DFT results

Ca₂Ti₂SnSiO₁₀ (C2), (010) biaxial strain, ε = +2.25% by rigid-ion Morse (force field) (remark: without LO-TO splitting) => highest zone-center phonon frequency 921 cm-1
AlYPd₂ (P4/mmm) by PET-OMat-S (machine-learned potential) (remark: without LO-TO splitting) => highest zone-center phonon frequency 247 cm-1
RbMgSbCl₆ (P312) by HSE06 (remark: without LO-TO splitting) => highest zone-center phonon frequency 289 cm-1
SrHfV₂O₈ (C2/m), +0.75% strain applied along the [001] axis by r2SCAN (remark: without LO-TO splitting) => highest zone-center phonon frequency 972 cm-1
Sb₂Ti₄O₁₁ (C2/m) by PBEsol (remark: without LO-TO splitting) => highest zone-center phonon frequency 907 cm-1
LiRuF₆ (P312) by r2SCAN (remark: without LO-TO splitting) => highest zone-center phonon frequency 655 cm-1
WMo₆ (R3̄m) by PET-OMat-S (machine-learned potential) (remark: without LO-TO splitting) => highest zone-center phonon frequency 222 cm-1
Y₂B (R3̄m), cell parameters taken from Y₂C by r2SCAN (remark: without LO-TO splitting) => highest zone-center phonon frequency 455 cm-1
Ge4Si3C (Pm), -3.6% biaxial strain in the (100) plane by r2SCAN (remark: without LO-TO splitting) => highest zone-center phonon frequency 595 cm-1
Hf2Ge (I4/mcm), -1% uniaxial strain along [110] by PBEsol (remark: without LO-TO splitting) => highest zone-center phonon frequency 259 cm-1
Y₂Ni₂Te (P6̄m2), (0001)-plane biaxial strain: +2%, cell clamped out of plane by PBEsol (remark: without LO-TO splitting) => highest zone-center phonon frequency 229 cm-1
In₂Ga₂As₃Sb (Amm2), cell parameters taken from In₂Ga₂P₃Sb by r2SCAN (remark: without LO-TO splitting) => highest zone-center phonon frequency 263 cm-1